Formula & Symmetry & Method & Result \\
\hline
KPb & I4$_{1}$/acd, no. 142 & r2SCAN & electron effective mass 0.35 m₀ \\
Cu$_{5}$AgAl$_{2}$ & Pbam, no. 55 & r2SCAN & CIE 1976 lightness 76; CIELAB a* (+ red, − green) 18; CIELAB b* (+ yellow, − blue) -2; chroma C* 18 \\